DFT results

r2SCAN+U gives Fe$_5$(PO$_4$)$_4$ (P$\bar{1}$) a free path beyond which half of the heat is carried at 300 K by the Boltzmann equation in r2SCAN+U of 21.9 nm and a share of the heat-carrying phonons' scattering that is by four-phonon collisions at 300 K by the Boltzmann equation in r2SCAN+U of 19.6 %.
Experimentally, GaAs (F-43m) has a thermal conductivity of 44 W/(m K) (zincblende, 298 K). Boltzmann equation in r2SCAN gives zinc-blende gallium arsenide a share of the lattice thermal conductivity that is tunnelling between modes at 300 K by the Boltzmann equation in r2SCAN of 0.00 %, a ratio of the best direction's lattice thermal conductivity to the worst's at 300 K by the Boltzmann equation in r2SCAN of 1.00, a lattice thermal conductivity in its worst direction at 300 K by the Boltzmann equation in r2SCAN of 44.30 W/(m K), a mean width of the phonons, as a share of their frequency, at 300 K by the Boltzmann equation in r2SCAN of 0.50 % and a mean lattice thermal conductivity in r2SCAN at 300 K of 44.3 W/(m K).
Experiment gives Bi2O2(SeO3) (Aem2) a formation enthalpy of -959.49 kJ/mol (298.15 K, determinations scatter widely, none recommended, calorimetry). DFT-r2SCAN predicts that alpha-Bi2O2(SeO3) (Aem2) has an energy of formation of -1.20 eV per atom.
DFT-r2SCAN predicts that a (0 4 1) slab of Fe$_2$CoB$_2$ (Cmmm) has a work function of 4.75 eV.